Computed values

* Ti4MnSe8 [R-3m, no. 166], P_Se (3-fold site), site fraction 1/16: HSE06 total spin magnetic moment of the cell 10.68 μ_B, largest atomic spin magnetic moment 4.419 μ_B
* Cs2RbFeF6 [Fm-3m, no. 225], Li_i^{0}, 30 atoms/cell: r2SCAN+rVV10 total spin magnetic moment of the cell 14 μ_B, largest atomic spin magnetic moment 4.067 μ_B
* Sn2Mo2S5Se3 [Cm, no. 8], P_S (next to 3 Sn), site fraction 1/15: r2SCAN+rVV10 (remark: doubtful) total spin magnetic moment of the cell 0.333 μ_B, largest atomic spin magnetic moment 0.160 μ_B
* SrN6 [Fddd], O substituting for N (3-fold site), 1 in 36: PBEsol total spin magnetic moment of the cell 1 μ_B, largest atomic spin magnetic moment 0.185 μ_B
* HfCl2Br2 [P2/c, no. 13], S_Br, site fraction 1/12: r²SCAN total spin magnetic moment of the cell 1 μ_B, largest atomic spin magnetic moment 0.607 μ_B
* SnSi2Ge3 [P63mc], neutral Ge vacancy (next to 4 Si), 36-atom cell: BEEF-vdW (remark: doubtful) total spin magnetic moment of the cell 0.250 μ_B, largest atomic spin magnetic moment 0.057 μ_B
* wurtzite ZnSe [P63mc, no. 186], Sn_Se, site fraction 1/18: r2SCAN+rVV10 total spin magnetic moment of the cell 2 μ_B, largest atomic spin magnetic moment 0.357 μ_B
* zinc-blende CdS [F-43m], V substituting for Cd, 1 in 16: r²SCAN (remark: doubtful: the k-mesh, or the interpolation on it, may be too coarse) total spin magnetic moment of the cell 2.927 μ_B
* Cs2ScCoBr6 [P-3m1, no. 164], V_Cs^{0}, 30 atoms/cell: r²SCAN total spin magnetic moment of the cell 6.998 μ_B, largest atomic spin magnetic moment 2.177 μ_B
* CsCrP2S7 [C2], N substituting for S (site 4 of 4), 1 in 28: PBEsol total spin magnetic moment of the cell 11 μ_B
* RuSn [Pm-3m, no. 221], V_Sn^{0}, 32 atoms/cell: revTPSS total spin magnetic moment of the cell 0.001 μ_B, largest atomic spin magnetic moment 0.000 μ_B
* FeAs2O [Pmc21], neutral O vacancy, 32-atom cell: r2SCAN+rVV10 total spin magnetic moment of the cell 0.000 μ_B, largest atomic spin magnetic moment 3.322 μ_B
* Zn3Ta2O8 [C2/c], Sc substituting for Zn (site 2 of 2), 1 in 6: LDA total spin magnetic moment of the cell 0.958 μ_B, largest atomic spin magnetic moment 0.323 μ_B
* LiH2OCl [Pmma, no. 51], N_O, site fraction 1/8: PBEsol+D3(BJ) total spin magnetic moment of the cell 1 μ_B, largest atomic spin magnetic moment 0.751 μ_B
* stannite Cu2CdSnS4 [I-42m], Co substituting for Cu, 1 in 8: PBEsol total spin magnetic moment of the cell 2.074 μ_B, largest atomic spin magnetic moment 1.634 μ_B
* CaGeO3 [R-3, no. 148], V_Ge^{0}, 40 atoms/cell: PBEsol (remark: doubtful: two programs disagree under PBEsol) total spin magnetic moment of the cell 2 μ_B
* Ni2GeO4 [I41/amd, no. 141], Fe_Ni, site fraction 1/8: PBEsol total spin magnetic moment of the cell 18 μ_B, largest atomic spin magnetic moment 3.687 μ_B
* La4Y2O9 [Cm, no. 8], V_La^{0} (site 1 of 4), 30 atoms/cell: r2SCAN+D3(BJ)-ATM total spin magnetic moment of the cell 3 μ_B, largest atomic spin magnetic moment 0.685 μ_B
* In5Ga3As8 [Pm], Sn substituting for As (site 4 of 8), 1 in 16: r²SCAN (remark: doubtful: the moment doesn't fit the electron count, so bands are partly filled on this k-mesh) total spin magnetic moment of the cell 0.630 μ_B, largest atomic spin magnetic moment 0.130 μ_B
* scheelite-type LuVO4 [I41/a, no. 88], Ba_Lu, site fraction 1/4: PBEsol total spin magnetic moment of the cell 0.959 μ_B, largest atomic spin magnetic moment 0.120 μ_B
* Lu2Si2O7 [C2/m], In substituting for Si, 1 in 8: MVS total spin magnetic moment of the cell 1.015 μ_B, largest atomic spin magnetic moment 0.623 μ_B
* Fe3Sn [P63/mmc, no. 194], Mn_Sn, site fraction 1/6: HSE12s (remark: doubtful: the cells may differ in a second way, such as a distortion that only some of them made, so their differences needn't come from the stated change) total spin magnetic moment of the cell 61.58 μ_B, largest atomic spin magnetic moment 4.178 μ_B
* InAl5As2Sb4 [P3m1, no. 156], Si_Al (site 3 of 5), site fraction 1/20: r²SCAN (remark: doubtful: the moment doesn't fit the electron count, so bands are partly filled on this k-mesh) total spin magnetic moment of the cell 0.778 μ_B, largest atomic spin magnetic moment 0.139 μ_B
* ZnIn2MnO6 [R3, no. 146], Si_In (site 1 of 2), site fraction 1/8: PBEsol total spin magnetic moment of the cell 11 μ_B, largest atomic spin magnetic moment 2.357 μ_B
* ZrO2 [P42/nmc, no. 137], Re_Zr, site fraction 1/16: AM05 total spin magnetic moment of the cell 0.998 μ_B, largest atomic spin magnetic moment 0.796 μ_B
* LiFeC2O6 [R-3, no. 148], S_O, site fraction 1/24: r²SCAN (remark: not the ground state) total spin magnetic moment of the cell 20 μ_B, largest atomic spin magnetic moment 4.095 μ_B
* CoNiZnGe [F-43m], neutral Zn vacancy, 32-atom cell: r2SCAN+rVV10 (remark: doubtful) total spin magnetic moment of the cell 10.43 μ_B
* Al7P6As [Imm2, no. 44], Mg_Al (site 1 of 4), site fraction 1/14: r²SCAN (remark: doubtful: the moment doesn't fit the electron count, so bands are partly filled on this k-mesh) total spin magnetic moment of the cell 0.630 μ_B, largest atomic spin magnetic moment 0.096 μ_B
* RbPS3 [Immm, no. 71], V_P^{0}, 40 atoms/cell: r2SCAN+D3(BJ)-ATM total spin magnetic moment of the cell 1 μ_B, largest atomic spin magnetic moment 0.247 μ_B
* CdZn3S3Se [Pmm2], neutral Zn vacancy (site 3 of 3), 32-atom cell: r2SCAN-L (remark: doubtful: the moment doesn't fit the electron count, so bands are partly filled on this k-mesh) total spin magnetic moment of the cell 1.711 μ_B, largest atomic spin magnetic moment 0.187 μ_B
* LiBeAs [P63mc, no. 186], Be_Li^{0}, 72 atoms/cell: PBEsol (remark: doubtful: the moment doesn't fit the electron count, so bands are partly filled on this k-mesh) total spin magnetic moment of the cell 0.750 μ_B, largest atomic spin magnetic moment 0.156 μ_B
* LaAuS2 [Pc, no. 7], As_S (next to 2 Au), site fraction 1/16: PBEsol total spin magnetic moment of the cell 1 μ_B